Calculated properties

Sr3Sn2N2 (space group I4/mmm) was studied in r2SCAN, where its mean atoms-in-molecules (AIM) basin volume for Sr equals 19.0 Å^3, its mean atoms-in-molecules (AIM) basin volume for Sn equals 36.2 Å^3 and its mean atoms-in-molecules (AIM) basin volume for N equals 18.5 Å^3.
Within r2SCAN+U, CaLa7Mn8O24 (space group Pm-3m) is found to have a magnetization of 0.77 T and an electron spin polarisation at εF of 100 %.
Within r2SCAN+rVV10, Nb3TeI3Cl4 (space group P3m1) is found to have an electron effective mass m* of 2.30 m0.
Within r2SCAN+rVV10, CrRuSb6 (space group C2/m) is found to have a mean atomic volume of 25.9 Å³/atom.
Ce(HSO4)3 (space group P63) was studied in r2SCAN+U, where its Ce atomic magnetic moment μ(Ce) equals 0.96 μB.
Within r2SCAN, La2IrGa7 (space group P-4m2) is found to have a principal EFG component Vzz at the La site of -3.31 ×10²¹ V/m², an electric field gradient asymmetry η at the lanthanum nucleus of 0.05, an absolute value of eQV_zz/h at the lanthanum nucleus of 16.5 MHz and a highest La NQR frequency of 3.54 MHz.
Within r2SCAN, Ba2Ga5Sn3 (space group C2/c) is found to have a nearest-neighbour spacing d(Ga–Ga) of 2.62 Å, a nearest-neighbour Ga–Sn distance of 2.74 Å and a nearest-neighbour Ba–Ga distance of 3.52 Å.
Pt4GaBi5 (space group C2/m) was studied in r2SCAN, where its nearest-neighbour Pt–Ga distance equals 2.54 Å and its nearest-neighbour Pt–Bi distance equals 2.78 Å.